First-principles data

Ni$_5$B$_2$ (Cmmm), no spin by LDA → density of states within about 0.4 eV of the Fermi level 0.997 states/eV per atom
Pt2NiAgCo8 (P2/m), +2% uniaxial strain along [010], other dimensions held by HISS → density of states within about 0.4 eV of the Fermi level 0.247 states/eV per atom, spin polarisation near the Fermi level -30.25 %, largest spin moment on one atom 2.430 μB
Y5Ge3 (P63/mcm), at 6 GPa by LDA → density of states within about 0.4 eV of the Fermi level 0.630 states/eV per atom
CoNi$_4$Si$_{10}$ (C2/m) by PBEsol → density of states within about 0.4 eV of the Fermi level 0.234 states/eV per atom
TaSn4S6Se4 (P3m1) by HSE06+D3(BJ) → density of states within about 0.4 eV of the Fermi level 0.123 states/eV per atom
TaSn$_3$S$_8$ (P$\bar{3}$m1) by rev-vdW-DF2 → density of states within about 0.4 eV of the Fermi level 0.198 states/eV per atom
HfMoZr$_4$N$_6$ (Pm), +2.4% uniaxial strain along [001] by r²SCAN+rVV10 → density of states within about 0.4 eV of the Fermi level 0.314 states/eV per atom, energy relative to the unstrained cell 6.584 meV/atom, uniaxial stress, positive in tension 7.656 GPa
Ni$_3$In$_2$Bi (P6/mmm), P6/mmm order with 33% unlike pairs by PBEsol (remark: doubtful: a label or description may not fit the structure that was computed) → density of states within about 0.4 eV of the Fermi level 0.503 states/eV per atom, energy relative to the P-6m2 order 20.82 meV/atom
CoPt$_2$Ni$_3$Si$_6$ (P4mm) by SG4 → density of states within about 0.4 eV of the Fermi level 0.298 states/eV per atom
Nb$_4$Ru$_2$NiAl$_9$ (P4mm) by HSE12s → density of states within about 0.4 eV of the Fermi level 0.455 states/eV per atom
Mn$_3$Cr$_5$Fe$_3$Si$_5$ (R3m), +1.5% biaxial strain in the (0001) plane by PBEsol (remark: doubtful: the cells may be in different spin or electronic states, so their differences needn't come from the stated change) → density of states within about 0.4 eV of the Fermi level 0.893 states/eV per atom
Ta$_3$Nb$_2$CrC$_6$ (P3m1), -1.5% uniaxial strain along [1-100] by optB86b-vdW → density of states within about 0.4 eV of the Fermi level 0.403 states/eV per atom, spin polarisation near the Fermi level 15.53 %, largest spin moment on one atom 1.708 μB
Ca$_3$Cu$_2$O$_4$Cl$_2$ (I4/mmm), +1% biaxial strain in the (100) plane by LAK → density of states within about 0.4 eV of the Fermi level 0.143 states/eV per atom
MgAg$_2$TeSe$_4$ (Imma), Imma order with 46% unlike pairs by HSE06 → density of states within about 0.4 eV of the Fermi level 0.135 states/eV per atom
LaFeSnN (P4/nmm), spins alternating (001) planes by r²SCAN → density of states within about 0.4 eV of the Fermi level 0.318 states/eV per atom, largest spin moment on one atom 2.711 μB, energy relative to the ferromagnetic start -3.80 meV per Fe atom
TaNb$_5$C$_3$Se$_6$ (Cm) by r²SCAN → density of states within about 0.4 eV of the Fermi level 0.238 states/eV per atom
Nb$_4$WCr$_3$N$_4$ (Amm2), +0.5% uniaxial strain along [100] by r²SCAN+rVV10 → density of states within about 0.4 eV of the Fermi level 0.351 states/eV per atom
ordered MoReS$_{3.5}$Se$_{0.5}$ (P3m1), at 2 GPa by LDA → density of states within about 0.4 eV of the Fermi level 0.496 states/eV per atom
AgSbH6 (P4/mmm), P4/mmm order with 67% unlike pairs by MS2 → density of states within about 0.4 eV of the Fermi level 0.134 states/eV per atom
TaCoSe$_5$ (Cmcm), on the lattice of TaCoTe5 by rVV10 (remark: doubtful: the cells may be in different spin or electronic states, so their differences needn't come from the stated change) → density of states within about 0.4 eV of the Fermi level 0.775 states/eV per atom
V$_3$Si$_4$C$_7$ (R3m), at 7.5 GPa by r²SCAN → density of states within about 0.4 eV of the Fermi level 0.300 states/eV per atom
RuCoNi$_2$Si$_8$ (R$\bar{3}$m) by BEEF-vdW → density of states within about 0.4 eV of the Fermi level 0.273 states/eV per atom
NaV$_2$S$_2$O (P4/mmm) by r²SCAN+D3(BJ)-ATM → density of states within about 0.4 eV of the Fermi level 0.275 states/eV per atom, largest spin moment on one atom 1.667 μB
Ru$_4$O$_5$ (Cmcm) by vdW-DF-cx → density of states within about 0.4 eV of the Fermi level 0.827 states/eV per atom